First-principles data

When orthorhombic sodium fluoborate is calculated with PBEsol, the mean electron effective mass is 0.64 m_e.
We ran LDA on AlCu$_2$InTe$_4$ (I$\bar{4}$) (uniaxially strained by +2.4% along [110], zero transverse strain) (remark: doubtful: the gap is so narrow that the bands may be inverted) and found that its mean electron effective mass is 0.04 m_e.
We ran rSCAN on LiNaS$_2$ (P3m1) and found that its mean electron effective mass is 0.54 m_e.
When GeSi3O8 (C2/m) is calculated with PBE+D3(BJ), the mean electron effective mass is 0.44 m_e.
We ran r²SCAN on BiS$_3$Sb (C2) ((100) in-plane biaxial strain of +1.2%) and found that its mean electron effective mass is 0.54 m_e.
We ran GLLB-SC on a two-dimensional structure of MoTe$_4$W and found that its mean electron effective mass is 0.38 m_e.
When Al$_3$AsPSb (Cm) is calculated with LDA, the mean electron effective mass is 0.33 m_e.
We ran r²SCAN on BaO$_6$SrZr$_2$ (P4/mmm) (+2.4% axial strain in the [001] direction) and found that its mean electron effective mass is 0.52 m_e.
We ran r²SCAN on Mg4HfSiO8 (C2/m) and found that its mean electron effective mass is 0.46 m_e.
When MoSe$_3$TeW (P3m1) (uniaxially strained by -2.25% along [11$\bar{2}$0], zero transverse strain) is calculated with LDA (remark: doubtful), the mean electron effective mass is 0.49 m_e.
We ran PBE on scandium tantalate (P2$_1$/c) (-3.6% (001) biaxial strain, out-of-plane dimension fixed) (remark: doubtful) and found that its mean electron effective mass is 1.52 m_e.
We ran vdW-DF-C09 on BaO$_2$Sn (P4/nmm) and found that its mean electron effective mass is 1.03 m_e.
When O$_8$PbSi$_2$Sn (Imm2) is calculated with mBJ, the mean electron effective mass is 0.30 m_e.
We ran PBE+D3(BJ) on Al2TeSe (R3m) (remark: doubtful) and found that its mean electron effective mass is 0.39 m_e.
We ran PBE on GaInN$_4$Sc$_2$ (R3m) ((0001) in-plane biaxial strain of -1.5%) and found that its mean electron effective mass is 0.22 m_e.
When AlNbO$_8$Si$_2$ (I$\bar{4}$m2) is calculated with PBEsol, the mean electron effective mass is 1.39 m_e.
We ran PBEsol on Cd$_2$SSe (R3m) (+1.5% (0001) biaxial strain, out-of-plane dimension fixed) and found that its mean electron effective mass is 0.07 m_e.
When Mg$_6$O$_7$Zn (R$\bar{3}$m) (+2% axial strain in the [11$\bar{2}$0] direction) is calculated with PBEsol, the mean electron effective mass is 0.41 m_e.
We ran r²SCAN on Pb$_3$Se$_2$SnTe$_2$ (C2/m) (remark: doubtful) and found that its mean electron effective mass is 0.14 m_e.
We ran r2SCAN+D4 on aluminum antimonide (lattice fixed to that of GaSb) and found that its mean electron effective mass is 0.31 m_e. In the lab, unstrained AlSb (zincblende, F-43m) shows an electron mass of 0.39 m_e.
We ran PBEsol on Li4YVO6 (C2) (remark: doubtful) and found that its mean electron effective mass is 1.70 m_e.
When GeO$_4$Si (P2$_1$) (P = 2 GPa) is calculated with GLLB-SC, the mean electron effective mass is 0.59 m_e.
We ran r²SCAN on cubic double perovskite Ba$_2$BiO$_6$Ta (+1% axial strain in the [111] direction) and found that its mean electron effective mass is 0.74 m_e.
When InN$_8$Sc$_3$Y$_4$ (P2/m) is calculated with PBE (remark: doubtful), the mean electron effective mass is 0.24 m_e.